## Ag2LaGeSi (I4mm, #107), (001) in-plane biaxial strain of -1.2%
SevenNet-0 (machine-learned potential) results
E_strained − E_unstrained: 1.913 meV/atom
average in-plane stress (tensile positive): -1.280 GPa

## Ti4Pt4Pb3Si (Amm2)
DFT (PBEsol) results
remark: doubtful
total (electronic + ionic) dielectric constant: 28.2

## W3Ta8Mo (Immm)
HSE06 hybrid DFT results
calculated energy gap: 0.00 eV

## ordered Cd0.2Zn0.8Se0.8Te0.2 (R3m, #160), (11-20) in-plane biaxial strain of +1.6%
Stillinger-Weber (force field) results
remark: without LO-TO splitting
highest phonon wavenumber at q = 0 (without LO–TO splitting): 320 cm^-1

## Dion–Jacobson phase Nb3Sr2CsO10
DFT (PBEsol) results
remark: without LO-TO splitting
highest phonon wavenumber at q = 0 (without LO–TO splitting): 926 cm^-1

## ordered Mg0.5Cd0.25Zn0.25Te (Cm, #8), uniaxial strain ε = +1.5% along [010]
DFT-LDA results
calculated energy gap: 1.19 eV

## Al2LiAgSe4 (I-4, #82)
r2SCAN meta-GGA results
volume per atom: 23.9 A^3/atom

## NiCoZr2 (P21/m, #11)
r2SCAN meta-GGA results
min. Zr–1NN distance: 2.615 Å
longest center-to-vertex distance in the Zr coordination polyhedron: 2.798 Å

## ordered Mg0.5Hg0.5S (R-3m, #166), (0001) in-plane biaxial strain of +1%
r²SCAN+D3(BJ) results
remark: without LO-TO splitting
highest phonon wavenumber at q = 0 (without LO–TO splitting): 394 cm^-1

## Ti8Fe2ZnCd (I4/mmm)
HSE06 hybrid DFT results
volume per atom: 15.6 A^3/atom

## Ta2WSi6 (C222)
PET-OMat-S (machine-learned potential) results
remark: without LO-TO splitting
highest phonon wavenumber at q = 0 (without LO–TO splitting): 416 cm^-1

## Cs3SO4H (P-43m)
vdW-DF2 results
bulk modulus B: 29 GPa